Calculated properties

## Zr2Nb2Ge3 [C2/m], +0.75% biaxial strain in the (001) plane
HSE results
electronic DOS in a window of about ±0.2 eV centered on the Fermi energy: 0.334 states/eV per atom
E(ε) − E(0): 1.578 meV atom⁻¹
direction-averaged in-plane stress σip (positive for tension): 1.844 GPa